Calculated properties

A Pt substitutional on Ni in ZrNiCuZn (F-43m, no. 216) (1/8 substitution) was studied in TM, where its density of states within about 0.4 eV of the Fermi level equals 0.679 states/eV per atom.
Within HSE06, Y3RhGe3 (P-1, no. 2) is found to have a density of states within about 0.4 eV of the Fermi level of 0.413 states/eV per atom.
the (11-20) Co2Pd2Ni surface (R3m, no. 160) (5.2 Å slab) was studied in HSE12s (remark: doubtful: the run may have ended in a false, metastable or unconverged electronic or spin state), where its magnetic moment equals 1.1 μB per atom.
A neutral Al-site vacancy (site 1 of 2) in MnFeAl2 (I-4m2, no. 119) (relative to the pure elements, supercell of 36 atoms) was studied in PBEsol, where its formation energy equals 2.5 eV.
the (1 1 0) NiAu2 surface (I4/mmm, no. 139) (6.0 Å slab) was studied in r2SCAN (remark: doubtful), where its density of states within about 0.2 eV of the Fermi level equals 1.297 states/eV per atom.
Neutral antisite Sn on the I sublattice (4-fold site) in HgTl2SnI4 (C2/m, no. 12) (supercell of 24 atoms) was studied in HSE06 (remark: doubtful), where its calculated widest gap near the Fermi level equals 0.808 eV, its calculated gap between filled and empty levels equals 0.000 eV, its net spin moment of the cell equals 0.500 μB and its largest spin moment on one atom equals 0.139 μB.
Within r2SCAN, Ca3Y3AsP2S3 (Cm) is found to have a transverse speed of sound in a polycrystal of 3.672 km/s and an elastic Debye temperature of 421.1 K.
Within PBEsol, a Cd substitutional on Nb (7-fold site) in Nb3B4 (C2/m, no. 12) (1/15 substitution) is found to have a density of states within about 0.4 eV of the Fermi level of 0.260 states/eV per atom.
Within TM, La2AlInSe4 (Pm, no. 6) (remark: doubtful: it includes the strain energy of another functional's geometry) is found to have an energy of mixing from LaInSe2 and LaAlSe2 in the Pmc21 structure of 9.035 meV/atom.
the (0 1 0) Ca2CrNbO6 surface (P21/c, no. 14) (11.0 Å slab) was studied in PBEsol (remark: not the ground state), where its ionization energy equals 4.1 eV.
The (110) surface of Fe2CoPd3 (P4/mmm) (7.5 Å film) was studied in vdW-DF-C09, where its magnetic moment equals 1.5 μB per atom.
Within rev-vdW-DF2, the (0 1 0) surface plane of tristrontium diarsenide (Sr3As2) (Immm, no. 71) (11.9 Å slab) (remark: doubtful: it includes the strain energy of another functional's geometry) is found to have a surface energy of 0.5 J/m².
Within MACE-MPA-0 (machine-learned potential), the (0 0 1) PtNiSi surface (P4/nmm, no. 129) (12.0 Å slab) is found to have a surface energy of 1.7 J/m².
The (010) surface of Pt6Ge3Si (Amm2) (5.2 Å film) was studied in PBEsol, where its work function equals 5.1 eV.
Neutral antisite Zn on the Pt sublattice in HfPtNiZn (F-43m, no. 216) (supercell of 32 atoms) was studied in PBEsol, where its density of states within about 0.4 eV of the Fermi level equals 0.561 states/eV per atom.
A thin film exposing the (001) face of Ta2W3 (thickness ≈ 8 Å, indexed as {100} in the underlying cubic cell) was studied in HSE06, where its work function equals 4.1 eV.
Within r2SCAN, a Pt substitutional on Ni in MoNiCu2 (P4mm, no. 99) (1/8 substitution) is found to have a density of states within about 0.4 eV of the Fermi level of 0.640 states/eV per atom.
the (1 1 0) ZrCoNiZn surface (F-43m, no. 216) (6.3 Å slab) was studied in MACE-MPA-0 (machine-learned potential), where its surface energy equals 1.6 J/m².
Within TASK, a Hf substitutional on Nb (6-fold site) in Ba2Nb2O7 (Cmc21, no. 36) (1/8 substitution) is found to have a net spin moment of the cell of 1.021 μB and a largest spin moment on one atom of 0.463 μB.
The (100) surface of ThCl4 (I41/a) (12.9 Å film) was studied in PBEsol, where its calculated band gap equals 3.8 eV.
the (0 0 1) In3Se2S2 surface (C2/m, no. 12) (19.9 Å slab) was studied in r2SCAN+SOC (remark: doubtful: it includes the strain energy of another functional's geometry), where its surface energy equals 0.3 J/m².
Within PBEsol, Fe3GaSi2 (P6/mmm, no. 191) is found to have a density of states within about 0.4 eV of the Fermi level of 0.617 states/eV per atom, a spin polarisation near the Fermi level of -51.94 %, a shear modulus (Hill average) of 104.2 GPa, a Young's modulus (Hill average) of 261.9 GPa, an elastic constant C11 of 344.5 GPa and an elastic constant C12 of 130.0 GPa.
Within TM, Pb2SrCaTe4 (P2/m) is found to have a hole mass (harmonic mean over directions) of 0.324 m_e.
Mg2TeS (Cm, no. 8) was studied in PBEsol, where its shear modulus (Hill average) equals 12.96 GPa, its Young's modulus (Hill average) equals 35.26 GPa, its energy of mixing from MgTe and MgS in the P63mc structure equals 48.30 meV/atom, its Poisson's ratio (Hill average) equals 0.360, its longitudinal speed of sound in a polycrystal equals 4.332 km/s and its transverse speed of sound in a polycrystal equals 2.026 km/s.